DFT results

Task: estimate the r²SCAN+rVV10 result for a gain peak (mostly the C-O stretch of CO bonded to Ru; the higher in wavenumber of 2 such) in the infrared difference spectrum (after less before, reacting groups only, field normal to the surface, 20 cm-1 line width) of the step O-Ru(C5H5)(CO)2* + H2O → O-Ru(OH)(CO)2* + CpH (earlier: RuCpEt(CO)2 binds at O-H and loses Et as C2H6) on hydroxylated (101) face of α-cristobalite SiO2 with 4.9 OH nm⁻² present as single silanols (simulation cell of 1.6 nm²) (remark: such values missed their lab check in r2SCAN+rVV10; the product may have lower forms).
Answer: harmonic vibrational wavenumber ν̃ 2140 cm⁻¹